[DFT-r2SCAN] AlSb [F-43m], under (111)[11-2] shear, all other stress components relaxed: strain normal to the plane (at 42% shear strain) = -3.0 %, strain normal to the plane (at 45.5% shear strain) = -3.8 %
[DFT-r2SCAN] SiC [F-43m], in shear on (001) along [100], other stresses relaxed: strain normal to the plane (at 1.4% shear strain) = 0.0 %, strain normal to the plane (at 3.5% shear strain) = 0.1 %, strain normal to the plane (at 7% shear strain) = 0.5 %, strain normal to the plane (at 10.5% shear strain) = 1.2 %, strain normal to the plane (at 14% shear strain) = 2.0 %, strain normal to the plane (at 17.5% shear strain) = 3.1 %
[DFT-r2SCAN] InP [F-43m], ordered substitutional alloy with Bi occupying 1/8 of the P sites, In8P7Bi (F-43m), uncharged cell, pure shear stress on (111) along [11-2], other stresses zero: strain normal to the plane (at 21% shear strain) = -0.3 %, strain normal to the plane (at 22.8% shear strain) = -0.4 %, strain normal to the plane (at 24.5% shear strain) = -0.4 %, strain normal to the plane (at 26.2% shear strain) = -0.6 %, strain normal to the plane (at 28% shear strain) = -0.7 %, strain normal to the plane (at 31.5% shear strain) = -0.8 %
[DFT-r2SCAN] InSb [F-43m], under (111)[-1-12] shear, all other stress components relaxed: strain normal to the plane (at 1.4% shear strain) = 0.0 %, strain normal to the plane (at 3.5% shear strain) = 0.0 %, strain normal to the plane (at 7% shear strain) = 0.1 %, strain normal to the plane (at 10.5% shear strain) = 0.3 %, strain normal to the plane (at 14% shear strain) = 0.5 %, strain normal to the plane (at 17.5% shear strain) = 0.9 %
[DFT-r2SCAN] CoAl [Pm-3m], in biaxial tension in (100), equal strains in the plane, free along its normal (remark: run without spin, though a magnetic state lies lower at the highest stress): strain normal to the plane (at 0.8% biaxial strain) = -0.5 %, strain normal to the plane (at 2% biaxial strain) = -1.3 %, strain normal to the plane (at 4% biaxial strain) = -2.3 %
[DFT-r2SCAN] TeZn [F-43m], under (111)[11-2] shear, all other stress components relaxed: strain normal to the plane (at 1.4% shear strain) = 0.0 %, strain normal to the plane (at 3.5% shear strain) = 0.0 %, strain normal to the plane (at 7% shear strain) = 0.0 %, strain normal to the plane (at 10.5% shear strain) = 0.1 %, strain normal to the plane (at 14% shear strain) = 0.0 %, strain normal to the plane (at 17.5% shear strain) = -0.1 %
[DFT-r2SCAN] BaTiO3 [P4mm], tetragonal perovskite structure, in shear on (010) along [101], other stresses relaxed (remark: in r2SCAN the structure is unstable, or nearly so, even before it's strained; the structure may change to another form before the highest stress): strain normal to the plane (at 31.5% shear strain) = 33.2 %, strain normal to the plane (at 35% shear strain) = 35.7 %, strain normal to the plane (at 35.9% shear strain) = 36.4 %
[DFT-PBEsol] Fe [Im-3m], under (123)[11-1] shear, all other stress components relaxed: strain normal to the plane (at 19.5% shear strain) = 2.1 %, strain normal to the plane (at 21% shear strain) = 2.4 %, strain normal to the plane (at 21.9% shear strain) = 2.5 %, strain normal to the plane (at 22.8% shear strain) = 2.7 %, strain normal to the plane (at 24.5% shear strain) = 2.9 %
[r²SCAN+rVV10] BN [P63/mmc], layered hexagonal form, shear on (0001) in [1-100], remaining stress components zero: strain normal to the plane (at 8.8% shear strain) = 0.5 %, strain normal to the plane (at 9.6% shear strain) = 0.6 %, strain normal to the plane (at 10.5% shear strain) = 0.7 %
[DFT-r2SCAN] CdTe [F-43m], in shear on (110) along [1-10], other stresses relaxed: strain normal to the plane (at 42% shear strain) = -9.7 %, strain normal to the plane (at 45.5% shear strain) = -10.6 %
[DFT-r2SCAN] TaAl3 [I4/mmm], D022 structure, under a constant hydrostatic pressure of 4 GPa, in shear on (001) along [010], other stresses relaxed, stress and strain counted from the hydrostatic state (remark: past the first instability in r2SCAN): strain normal to the plane (at 24.5% shear strain) = 4.6 %, strain normal to the plane (at 28% shear strain) = 5.8 %, strain normal to the plane (at 30% shear strain) = 6.4 %, strain normal to the plane (at 31.5% shear strain) = 7.0 %, strain normal to the plane (at 32.4% shear strain) = 7.2 %, strain normal to the plane (at 33.2% shear strain) = 7.5 %
[DFT-r2SCAN] InN [P63mc], WZ, (0001)[2-1-10] shear loading, other σij = 0: strain normal to the plane (at 21% shear strain) = 0.8 %, strain normal to the plane (at 24.5% shear strain) = 0.9 %, strain normal to the plane (at 28% shear strain) = 0.8 %, strain normal to the plane (at 29.8% shear strain) = 0.8 %, strain normal to the plane (at 31.5% shear strain) = 0.7 %